Computed values

[a mean-field microkinetic model on r2SCAN+rVV10//rev-vdW-DF2 (worse than guessing on published processes)] thermal ALD of Ru on Ru(10-15) from Ru(EtCp)(dmpd), then H2, doses: 10 Pa for 2 s then 100 Pa for 10 s, with 5 s purges, dmpd: 2,4-dimethylpentadienyl (remark: this model missed its lab check; every site acts as a step edge in the model; the precursor already loosens a ligand as it lands; the model has no sink for the precursor's carbon, so any that stays limits growth; self-limited growth, with solid C favoured): net Ru growth per cycle (400 °C) = 0.15 atoms/nm²